Calculated properties

Formula & Symmetry & Case & Method & Remark & Theoretical bandgap [eV] \\
\hline
rhombohedral intermetallic LaNiCuGa & R3m & (11-20) facet, 8.4 Å thick film & HSE12s & - & 0.00 \\
hexagonal ordered Ba0.75Sr0.25 & P-6m2 & (11-20) facet, 4.3 Å thick film & HSEsol & - & 0.00 \\
triclinic BaVSn2F8 (barium vanadium tin fluoride) & P-1 & - & DFT-r2SCAN & - & 0.60 \\
Sr2Zn3O5 (strontium zinc oxide) & - & (010)-oriented slab, thickness t ≈ 8 Å (ordered-cell indices) & sX-LDA & - & 2.90 \\
trigonal intermetallic Fe2Co3Ga & P-3m1 & (10-10) facet, 10.3 Å thick film & DFT-HSE06 & - & 0.00 \\
tetragonal intermetallic Au3AgIn5 & I-4m2 & (100) facet, 6.9 Å thick film & DFT-HSE06 & - & 0.00 \\
tetragonal intermetallic ScCr2Ga4 & I4/mmm & (101) facet, 7.8 Å thick film & DFT-r2SCAN & doubtful & 0.00 \\
triclinic CuHg2BSeS3 & P1 & - & DFT-HSE06 & - & 1.03 \\